{"formula": "bare Ti(0001)", "case": "surface Ti atom (bonded to H and 9 Ti, and to 2 O of the adsorbate; 0.1 Å below the adsorbate-free surface's top heavy atom) beside reacted HCOOH (split into CHO2 (on Ti) and H (on Ti)), coverage 0.84 per nm²", "xc": "r2SCAN+rVV10", "remark": "other products may be lower", "interatomic distance between bonded Ti and H atoms [Å]": 2.01, "minimum Ti–Ti bond length [Å]": 2.71, "length of the longest titanium–titanium bond [Å]": 3.09, "closest Ti–O contact distance to the adsorbate [Å]": 2.09, "max. Ti-O bond length (substrate-adsorbate) [Å]": 2.15}